Task: estimate the HSE result for Ti6Nb3FeRu2 (Cmmm) (ε = -4.5% along [100], all other strain components zero).
Answer: calculated band gap 0.00 eV

Task: estimate the GGA-PBEsol result for ScCu2Zn (Fm-3m).
Answer: calculated band gap 0.00 eV

Task: estimate the HSE result for Mn2HgS2Te (Imm2) (remark: not the ground state).
Answer: calculated band gap 1.21 eV

Q: What does HSE give for Ba2GaSbO6 (Fm-3m)?
A: The calculated band gap is 2.17 eV.